the ditantalum silicide (111) surface (No. 70) was studied in DFT-r2SCAN, where its surface energy equals 2.88 J/m2.
The (10-17) surface plane of Fe4RhAl2 intermetallic (No. 166) was studied in DFT-r2SCAN, where its surface energy equals 2.13 J/m2.
The (110) surface plane of Fe4Zn5 intermetallic (No. 139) was studied in DFT-r2SCAN, where its surface energy equals 1.49 J/m2.
Within r²SCAN+rVV10, the (20-1) surface plane of Zn2InBi5 intermetallic (No. 8) (remark: perhaps lowered by a distortion) is found to have a surface energy of 0.46 J/m2.
Within r²SCAN+rVV10, the digallium pentatelluride (10-1) surface (No. 12) is found to have a surface energy of 0.22 J/m2.
The (101) surface plane of iridium germanide IrGe (No. 62) was studied in DFT-PBEsol, where its surface energy equals 1.83 J/m2.
the Cu2C3S3 (110) surface (No. 2) was studied in DFT-r2SCAN, where its surface energy equals 0.23 J/m2.
Within r²SCAN+rVV10, the Li2In2SiSe6 (11-1) surface (No. 9) (remark: may be polar) is found to have a surface energy of 0.46 J/m2.
Within DFT-r2SCAN, the (101) surface plane of yttrium palladium silicide YPd2Si2 (No. 139) is found to have a surface energy of 1.66 J/m2.
Within DFT-r2SCAN, the Hf4C3As (0001) surface (No. 194) is found to have a surface energy of 1.94 J/m2.
The (11-20) surface plane of YCu2Ga3 intermetallic (No. 191) was studied in r²SCAN+rVV10, where its surface energy equals 1.31 J/m2.
Within DFT-r2SCAN, the (100) surface plane of HfNi4Au intermetallic (No. 216) (non-spin-polarized) is found to have a surface energy of 2.43 J/m2.
the ordered Sn0.5Ge0.5S2 (101) surface (No. 82) was studied in DFT-r2SCAN, where its surface energy equals 0.47 J/m2.
Within DFT-r2SCAN, the (10-1) surface of MoRh16Pt7 (Cm) is found to have a surface energy of 2.50 J/m2.
Within r²SCAN+rVV10, the Ca4As2Te (321) surface (No. 122) is found to have a surface energy of 0.83 J/m2.
the CZTSe (112) surface (No. 121) was studied in DFT-r2SCAN, where its surface energy equals 0.44 J/m2.
Measurements on Pb (Fm-3m) find a mean surface energy of 0.62 J/m² (high temperature, near melting point). Within r²SCAN+rVV10, the metallic lead (331) surface (No. 225) is found to have a surface energy of 0.50 J/m2.
The (001) surface plane of lanthanum cobalt silicide LaCo8Si5 (No. 140) was studied in DFT-r2SCAN, where its surface energy equals 2.00 J/m2.
Within DFT-r2SCAN, the spinel nickel germanate (210) surface (remark: may be polar) is found to have a surface energy of 1.74 J/m2.
The (110) surface plane of hafnium tantalum nitride Hf2TaN4 (No. 227) was studied in DFT-r2SCAN, where its surface energy equals 1.87 J/m2.
Within DFT-r2SCAN, the (010) surface of Cu2Mo3Se4 (P-1) is found to have a surface energy of 0.23 J/m2.
The (110) surface plane of HoPt7 intermetallic (No. 225) was studied in DFT-r2SCAN, where its surface energy equals 1.76 J/m2.
The (110) surface plane of Au3Pb2 intermetallic (No. 43) was studied in r²SCAN+rVV10, where its surface energy equals 0.70 J/m2.
The (1-10) surface plane of silver phosphide AgP15 (No. 2) was studied in r²SCAN+rVV10, where its surface energy equals 0.24 J/m2.
the Li2GeN2 (110) surface (No. 122) was studied in DFT-r2SCAN, where its surface energy equals 1.42 J/m2.
Within DFT-PBEsol, the (131) surface plane of Sc2Ir3Al intermetallic (No. 65) is found to have a surface energy of 2.08 J/m2.
The (110) surface of MgAlCrS4 (Imma) was studied in DFT-r2SCAN, where its surface energy equals 0.73 J/m2.
Within DFT-r2SCAN, the (110) surface of Ga2AlN3 (Cmc21) is found to have a surface energy of 2.11 J/m2.
Within DFT-r2SCAN, the Hf3GeC2 (0001) surface (No. 194) is found to have a surface energy of 2.37 J/m2.
The (0001) surface plane of V6MnGa intermetallic (No. 166) was studied in DFT-r2SCAN, where its surface energy equals 2.48 J/m2.
Within DFT-r2SCAN, the (331) surface plane of lithium palladium germanide LiPd6Ge (No. 225) is found to have a surface energy of 1.41 J/m2.
the ordered Sn0.25Ge0.75 (102) surface (No. 115) was studied in DFT-r2SCAN, where its surface energy equals 0.94 J/m2.